Calculated properties

Compound	Space group	Theory	Result
CsCl-type TmTl	-	r2SCAN	mean atoms-in-molecules (AIM) charge on Tm 1.40 e; mean atoms-in-molecules (AIM) charge on Tl -1.40 e
rhombohedral BaHgGa₂Cl₈	R3̄	HSE06	calculated min. direct gap 3.56 eV; calculated SOC-corrected band gap 3.42 eV; calculated direct gap E_g,dir with spin-orbit coupling included 3.58 eV
rhombohedral Cs₃MgMn₂Cl₉	R3m	HSE06	calculated min. direct gap 5.40 eV
hexagonal MgZr₄InC₂	P6̄m2	r2SCAN	ΔE_f -0.68 eV/atom
orthorhombic FeCoNi₃	Cmcm	r2SCAN	nearest-neighbour spacing d(Co–Co) 2.44 Å; nearest-neighbour spacing d(Ni–Ni) 2.45 Å; shortest Fe–Co bond length 2.47 Å
cubic VCoCuGa	F4̄3m	HSE06	calculated bandgap energy 0.00 eV
rhombohedral SrIn₂SnCl₆	R3	r2SCAN+rVV10	valence-band separation E_v1 − E_v2 0.10 eV
Rb2Ga2Se3	C2/m	r2SCAN+rVV10	ΔE_f -1.07 eV/atom